Computed values

the reaction Ru(cymene)(tmm)* + O* → Ru(cyclo[C(CH(CH3)2)CHCHC(CH2)CHCH])(tmm)* + OH* on Ru(0001) precovered with 5.0 O per nm², 1.59 nm² cell, cymene: p-cymene, tmm: trimethylenemethane | optB88-vdW//rev-vdW-DF2 (remark: the same calculation in rev-vdW-DF2 missed its lab check on clean surfaces' barriers; the clean surface's cell may differ in width) | transition-state destabilization relative to the clean surface, both energies referenced to the gas (positive = less stable) 0.54 eV
reaction Rh(C2H4)2(Cp)* + O* → Rh(cyclo[CCHCHCHCH])(C2H4)2* + OH* on Rh(211) precovered with 7.9 O per nm², slab cell with a surface area of 1.78 nm² | r2SCAN+rVV10//rev-vdW-DF2 (remark: the same calculation in rev-vdW-DF2 missed its lab check on clean surfaces' barriers; the layer rearranges into a higher form than its reference, and a lower one may exist; the slab's lower magnetic state isn't used; the clean surface's cell may differ in width) | transition-state destabilization relative to the clean surface, both energies referenced to the gas (positive = less stable) 2.77 eV
the reaction N2H4* → 2 NH2* on Mo(321) precovered with 3.0 (CH3)3CN per nm², 1.67 nm² cell | optB88-vdW//rev-vdW-DF2 (remark: the same calculation in rev-vdW-DF2 missed its lab check on clean surfaces' barriers; the layer has a lower arrangement that the search missed; the layer rearranges into a higher form than its reference, and a lower one may exist; the search may have missed a lower arrangement of the layer; the clean surface's cell may differ in width) | transition-state destabilization relative to the clean surface, both energies referenced to the gas (positive = less stable) 0.26 eV